A (10-14) slab of calcite-type FeBO3 was studied in r²SCAN+U, where its specific surface energy equals 0.9 J/m².